Computed values

- (101)-oriented tetragonal LaCuSb2 surface [No. 129]: GGA-PBEsol work function φ 4.29 eV
- (130)-oriented orthorhombic ScNi4Si surface [No. 65], nonmagnetic calculation: GGA-PBEsol work function φ 4.57 eV
- FeAl [P4/mmm], (101) surface: r²SCAN work function φ 4.74 eV
- (101)-oriented tetragonal MgFe2Ir4Be surface [No. 141]: r²SCAN work function φ 4.37 eV
- (011)-oriented orthorhombic PtSbAs surface [No. 62]: r²SCAN work function φ 4.98 eV
- (113)-oriented tetragonal Cu6GaGe surface [No. 123]: r²SCAN work function φ 4.71 eV
- Pt8Sb [P-3m1], (0001) surface: r²SCAN work function φ 5.09 eV
- Sc2B3C [Fmmm], (021) surface: r²SCAN work function φ 3.77 eV
- (0001)-oriented hexagonal close-packed thallium surface: r²SCAN work function φ 3.64 eV; vs measured: Tl (P63/mmc): work function = 3.7 eV (average over several experimental determinations)
- (110)-oriented tetragonal NiRhAl2 surface [No. 123], nonmagnetic calculation: r²SCAN+rVV10 work function φ 4.89 eV
- (001)-oriented tetragonal Ni4Al5O surface [No. 115]: r²SCAN work function φ 8.90 eV
- GdB2 [P6/mmm], (11-20) surface: r²SCAN work function φ 2.90 eV
- (10-10)-oriented hexagonal W2Be3Si surface [No. 194]: r²SCAN work function φ 4.98 eV
- LaPtCd2 [Cmcm], (131) surface: r²SCAN+rVV10 work function φ 3.43 eV
- (116)-oriented D023 titanium trialuminide surface: r²SCAN work function φ 4.30 eV
- (211)-oriented tetragonal Zr9S2 surface [No. 141]: r²SCAN work function φ 3.42 eV
- (010)-oriented orthorhombic La6Ni2Bi surface [No. 71], nonmagnetic calculation: r²SCAN work function φ 2.73 eV
- Sc2VRe3 [R-3m], (01-12) surface: r²SCAN work function φ 3.87 eV
- (0001)-oriented trigonal Ti15S28 surface [No. 150]: r²SCAN+rVV10 work function φ 5.66 eV
- PdPtHg2 [Cmcm], (111) surface: r²SCAN work function φ 4.69 eV
- (001)-oriented tetragonal Ta3Ru4In2 surface [No. 139]: r²SCAN work function φ 4.31 eV
- (110)-oriented orthorhombic Ni2Pt7Zn7Ga2 surface [No. 65], nonmagnetic calculation: r²SCAN work function φ 4.46 eV
- A15 Mo3Al [Pm-3n], (221) surface: GGA-PBEsol work function φ 4.21 eV
- VZn [Cmme], (001) surface: r²SCAN work function φ 4.75 eV
- (310)-oriented monoclinic NiFeTh3N5 surface [No. 12]: r²SCAN+rVV10 work function φ 3.18 eV
- (11-20)-oriented rhombohedral LaMg2Ni9 surface [No. 166]: r²SCAN work function φ 3.76 eV
- (11-3)-oriented monoclinic MgTi8O6 surface [No. 10]: r²SCAN work function φ 3.55 eV
- (110)-oriented tetragonal Fe5Ni3 surface [No. 123]: r²SCAN work function φ 4.89 eV
- (10-10)-oriented hexagonal NiAg2Sn3 surface [No. 194], nonmagnetic calculation: r²SCAN+rVV10 work function φ 4.45 eV
- (110)-oriented cubic ThPt3 surface [No. 221]: r²SCAN work function φ 4.20 eV
- boron carbide (B13C2), (02-21) facet: r²SCAN work function φ 5.00 eV
- CoAs [Pnma], (101) surface: r²SCAN work function φ 5.13 eV